Calculated properties

PBE0-D3(BJ)/SMD//B3LYP-D4 predicts that the aqueous cleavage of the Si-O bond of SiF2-O in the ring SiF2O(SiH2O)4 (a cluster model of SiO2) by HF with H3O⁺ (reactants plus 3 explicit H2O, preformed etchant complex conc. 1 M, associative mechanism) (remark: this method missed its lab check) has a relative Gibbs energy of the pre-reactive complex (25 °C, separated reactants as zero) of 33.6 kJ/mol, a ΔG‡(TS1) vs. separated reactants (Si–F formation + H transfer, 25 °C) of 55.4 kJ/mol, a G_rel of the 1st intermediate (adduct, T = 25 °C, referenced to separated reactants) of 41.6 kJ/mol, a relative free energy at 25 °C of the adduct formed as the second intermediate, with the sum of the isolated reactants set to zero of 50.6 kJ/mol and a ΔG of the product complex vs. separated reactants (25 °C) of 34.6 kJ/mol.